First-principles data

Within r2SCAN+rVV10, the (001) surface plane of Al1 K1 Na1 Ni2 Rh2 Si3 [P4mm, no. 99] (spin-restricted) is found to have a surface energy γ of 0.54 J m-2.
Cu1 Ga2 Li1 S4 [I-42m, no. 121] was studied in r2SCAN meta-GGA, where its mass per unit volume equals 3.69 g cm⁻³, its decomposition energy ΔEd (compound minus competing phases) equals 18 meV atom⁻¹ and its crystal binding energy relative to isolated atoms equals 3.81 eV/atom.
Within r2SCAN+rVV10, Sc2 Te3 V1 [P63/mcm, no. 193] is found to have a mass per unit volume of 5.90 g cm⁻³, a decomposition energy ΔEd (compound minus competing phases) of 112 meV atom⁻¹, a crystal binding energy relative to isolated atoms of 4.57 eV/atom and a Fermi-level density of states of 0.59 per eV per atom.
Cs2 F2 Hf1 O8 Sr2 Ti2 [Fmm2, no. 42] was studied in HSE06 hybrid DFT, where its calculated band-gap energy equals 4.34 eV.
Within r2SCAN meta-GGA, In2GaN3 [Cm] is found to have a mean atomic volume of 14.0 Å^3/atom.
Within r2SCAN+rVV10, the (101) surface of Sc3Ge6SbTe12 [P-1] is found to have a surface energy γ of 0.33 J m-2.
Within r2SCAN meta-GGA, the (10-13) surface plane of Co3 Si1 Ti2 [P63/mmc, no. 194] is found to have a surface energy γ of 2.49 J m-2.
As4 Mg1 [P41212, no. 92] was studied in r2SCAN+rVV10, where its mass per unit volume equals 4.65 g cm⁻³, its decomposition energy ΔEd (compound minus competing phases) equals -43 meV atom⁻¹ and its crystal binding energy relative to isolated atoms equals 3.11 eV/atom. In experiments on it, the density is 4.62 g/cm³.
Ba2Be2ZrO6 [C2/m] was studied in r2SCAN meta-GGA, where its mean atomic volume equals 13.5 Å^3/atom.
An interstitial hydrogen atom in Al1 Ga1 Os1 [Fdd2, no. 43] was studied in r2SCAN, against HSE06's band edges, where its formation energy of interstitial H⁺ with the Fermi level at the valence band maximum (H2 gas reference) equals 1.24 eV.
Within r2SCAN+rVV10, B1 Cu1 F6 [P21/c, no. 14] is found to have a magnetic moment per atom of 0.00 μ_B/atom.
Ag3 Ca1 O12 Ti4 [Im-3, no. 204] was studied in r2SCAN meta-GGA, where its maximum local moment m_max equals 0.43 μ_B, its μ_0M_s equals 0.00 T and its ferromagnetic stabilization energy relative to the lowest competing magnetic order equals -14.8 meV per magnetic atom.
Within r2SCAN+rVV10, Ba1 Ga2 Mg1 [I41/amd, no. 141] is found to have an incompressibility of 33 GPa.
RbAg2Se2 [I4/mmm] (slab: large) was studied in r2SCAN meta-GGA, where its E_ads of OH (r2SCAN) equals 0.95 eV.
Ge1 Hf9 Te17 [P3m1, no. 156] was studied in r2SCAN meta-GGA, where its modulus of rigidity equals 15 GPa and its modulus of elasticity equals 36 GPa.
Within r2SCAN+rVV10, TaNCl2 [C2/m] is found to have a mass per unit volume of 5.29 g cm⁻³, a decomposition energy ΔEd (compound minus competing phases) of 3 meV atom⁻¹ and a crystal binding energy relative to isolated atoms of 5.46 eV/atom.
Be2 Ni1 Rh1 Ta2 [Cmcm, no. 63] was studied in r2SCAN meta-GGA, where its modulus of rigidity equals 90 GPa and its modulus of elasticity equals 236 GPa.
Within r2SCAN+rVV10, Cd4 In4 Ir1 Li3 Pd4 [P4/mmm, no. 123] is found to have a mass per unit volume of 9.53 g cm⁻³, a decomposition energy ΔEd (compound minus competing phases) of 12 meV atom⁻¹, a crystal binding energy relative to isolated atoms of 3.33 eV/atom and a Fermi-level density of states of 0.32 per eV per atom.
Sn3 Te1 [P4/mmm, no. 123] was studied in r2SCAN+rVV10, where its modulus of rigidity equals 29 GPa and its modulus of elasticity equals 74 GPa.
O40 Pb7 Pd1 Ti16 [Amm2, no. 38] was studied in r2SCANh, where its E_f equals -2.79 eV/atom.
Ba1 Be1 F1 O4 P1 [P21/c, no. 14] was studied in r2SCAN meta-GGA, where its E_f equals -3.15 eV/atom.
Within r2SCAN+rVV10, Cs1 Ni20 Sn4 Te8 [P4/mmm, no. 123] is found to have an E_f of -0.24 eV/atom.
Within r2SCAN meta-GGA, the (111) surface plane of Hf2 Ni1 Ru1 Sb2 [I-42d, no. 122] (spin-restricted) (remark: may be polar) is found to have a surface energy γ of 1.89 J m-2.
Within GGA-PBEsol, HfZn [Pm-3m] is found to have a mean atomic volume of 17.3 Å^3/atom.